{"compound": "K₂Ba₅Sb₄", "space_group": "P4̄2m", "method": "r2SCAN", "formation energy from the elements [eV/atom]": -1.0}
{"compound": "MnSiN₂", "space_group": "Pna2₁", "method": "r2SCAN", "largest altermagnetic splitting between spin-up and spin-down bands [eV]": 0.15, "mean altermagnetic band splitting [eV]": 0.024, "E(lowest non-altermagnetic order) − E(lowest altermagnetic order) [meV per magnetic atom]": 35.8}
{"compound": "rhombohedral KNbO3", "space_group": "R3m", "method": "r²SCAN+rVV10", "D_calc [g/cm3]": 4.65, "cohesive energy per atom [eV/atom]": 6.08, "measured": "KNbO3 (distorted perovskite, Amm2): density = 4.62 g/cm³"}
{"compound": "TiRhGa", "space_group": "P6₃/mmc", "method": "r2SCAN", "formation energy from the elements [eV/atom]": -0.8}
{"compound": "Zn2FeO3", "space_group": "Cmc21", "method": "r²SCAN+U", "largest atom-resolved magnetic moment [μ_B]": 3.26, "magnetization [T]": 0.00, "E(lowest non-FM order) − E(FM) [meV per magnetic atom]": -75}
{"compound": "SmAu₄In₂", "space_group": "I4/mmm", "method": "r2SCAN", "D_calc [g/cm3]": 13.50, "decomposition energy (negative if stable) [meV atom⁻¹]": 48, "DOS at EF [per eV per atom]": 0.28}
{"compound": "BeHPO₄·5H₂O", "space_group": "P1", "method": "r2SCAN", "formation energy from the elements [eV/atom]": -1.4}
{"compound": "U₂Co₂Al", "space_group": "P4/mbm", "method": "r2SCAN", "D_calc [g/cm3]": 12.01, "decomposition energy (negative if stable) [meV atom⁻¹]": 117, "cohesive energy per atom [eV/atom]": 4.94, "DOS at EF [per eV per atom]": 0.82, "measured": "density = 11.85 g/cm³ (U3Si2 type, X-ray density)"}
{"compound": "Cs₃MoF₆", "space_group": "R3̄m", "method": "PBE", "net magnetization [μB per atom]": 0.3}
{"compound": "BaCdSi₂O₆", "space_group": "C2/c", "method": "DD-r²SCANH with spin-orbit coupling", "DD-r²SCANH Eg(min. direct) − Eg(fundamental) [eV]": 0.09}
{"compound": "U₂O₃(AsO₄)(PO₄)", "space_group": "I4̄m2", "method": "r2SCAN", "formation energy from the elements [eV/atom]": -2.6}
{"compound": "Sc₂Cu₈Be₉", "space_group": "R3̄m", "method": "r2SCAN", "net magnetization [μB per atom]": 0.0}
{"compound": "LiNiO2", "space_group": "C2/c", "method": "HSE06", "volume per atom [Å^3/atom]": 8}
{"compound": "RbAg₅Se₃", "space_group": "P4/nbm", "method": "r2SCAN", "calculated bandgap energy [eV]": 0.0}
{"compound": "ZnPS3", "space_group": "I41", "method": "r2SCAN", "volume per atom [Å^3/atom]": 45}
{"compound": "BiPt₂TeBr₂", "space_group": "Pmmm", "method": "r²SCAN+rVV10", "D_calc [g/cm3]": 8.88, "decomposition energy (negative if stable) [meV atom⁻¹]": 109, "cohesive energy per atom [eV/atom]": 3.78, "DOS at EF [per eV per atom]": 0.16}
{"compound": "ScHfTe₂", "space_group": "P6₃/mmc", "method": "r2SCAN", "volume per atom [Å^3/atom]": 24}
{"compound": "Fe₂OsSi", "space_group": "F4̄3m", "method": "r2SCAN", "volume per atom [Å^3/atom]": 12}
{"compound": "EuYN₂", "space_group": "P4/nmm", "method": "r2SCAN", "compression modulus [GPa]": 146}
{"compound": "GdZn₂", "space_group": "Imma", "method": "PBE", "shear modulus G [GPa]": 27.3, "Young's modulus [GPa]": 71}
{"compound": "Te₄O₁₁F₂", "space_group": "C2/c", "method": "r2SCAN", "shear modulus G [GPa]": 84, "Young's modulus [GPa]": 198}
{"compound": "Sm₄Mn₂FeB₆", "space_group": "R3̄m", "method": "r2SCAN", "remark": "4f moments left out", "net magnetization [μB per atom]": 0.0}
{"compound": "OsOCl₂", "space_group": "Immm", "method": "r²SCAN+rVV10", "volume per atom [Å^3/atom]": 18}
{"compound": "FeInBr₃", "space_group": "Pnma", "method": "r²SCAN+U+rVV10", "D_calc [g/cm3]": 4.97, "decomposition energy (negative if stable) [meV atom⁻¹]": 3}
{"compound": "NaSmSe₂", "space_group": "Fd3̄m", "method": "PBE", "formation energy from the elements [eV/atom]": -1.7}
{"compound": "Ta₅B₂P", "space_group": "I4/mcm", "method": "PBE", "net magnetization [μB per atom]": 0.0}
{"compound": "CdMnBr4", "space_group": "R-3m", "method": "r²SCAN+rVV10", "D_calc [g/cm3]": 4.87, "decomposition energy (negative if stable) [meV atom⁻¹]": 4, "cohesive energy per atom [eV/atom]": 2.92}
{"compound": "TiMnCu₂Sn₂", "space_group": "P3m1", "method": "r2SCAN", "volume per atom [Å^3/atom]": 17}
{"compound": "Ta₂Ni₂Os", "space_group": "I4/mmm", "method": "PBE", "formation energy from the elements [eV/atom]": -0.3}
{"compound": "MgAl₂H₈", "space_group": "P1", "system": "without spin polarization", "method": "vdW-DF-cx", "volume per atom [Å^3/atom]": 10}
{"compound": "BaZrV₂O₈", "space_group": "P3̄m1", "method": "r2SCAN", "formation energy from the elements [eV/atom]": -3.1}
{"compound": "CuZrF₆", "space_group": "I4/mmm", "method": "r2SCAN", "volume per atom [Å^3/atom]": 16}